DFT results

Cd incorporated on the Ga sublattice (Cd<sub>Ga</sub>) (site 2 of 3) in Al3 As1 Ga3 Sb5 [P3m1] (on 1 of 12 sublattice sites) was studied in PBEsol (remark: doubtful: the moment doesn't fit the electron count, so bands are partly filled on this k-mesh), where its total magnetization of the cell equals 0.506 μ_B and its maximum atom-resolved spin moment equals 0.042 μ_B.
Within AM05, Zn incorporated on the Mg sublattice (Zn<sub>Mg</sub>) in C3 Mg2 [C2/m] (on 1 of 24 sublattice sites) (remark: doubtful: it includes the strain energy of another functional's geometry) is found to have a substitution energy of 1.45 eV.
ordered In<sub>0.5</sub>Al<sub>0.5</sub>S<sub>0.25</sub>Se<sub>0.75</sub> [Pm] was studied in rev-vdW-DF2, where its bulk modulus B<sub>0</sub> equals 27 GPa.
Within MACE-MPA-0 (machine-learned potential), RhPd3Au5 [Imm2] is found to have a bulk modulus B<sub>0</sub> of 146 GPa.
The neutral Ba vacancy (V<sub>Ba</sub>) in Au4 Ba2 Ga3 Sn1 [P-4m2] (30-site supercell) was studied in SOGGA11, where its DOS near E<sub>F</sub> (about ±0.4 eV) equals 0.458 states/eV per atom.
Within HSE06, Co substituting for Ru in RuB [P-6m2] (1 in 18) is found to have a DOS near E<sub>F</sub> (about ±0.4 eV) of 0.225 states/eV per atom.
Within r2SCAN, Mg incorporated on the Cu sublattice (Mg<sub>Cu</sub>) in Be1 Cu2 I4 [I-42m] (on 1 of 10 sublattice sites) is found to have a cell parameter a of 6.148 Å, a unit-cell parameter c of 11.42 Å, an average of the 4 shortest interatomic distances from the doping site of 3.027 Å and a ΔV<sub>atom</sub>/V<sub>atom</sub> of 3.940 %.
Within PBEsol, Ca5YAg3 [Amm2] is found to have a DOS near E<sub>F</sub> (about ±0.4 eV) of 0.905 states/eV per atom and an energy relative to the composition-weighted average of Ca<sub>2</sub>Ag and Y<sub>2</sub>Ag in their P-62m forms of 40.18 meV atom⁻¹.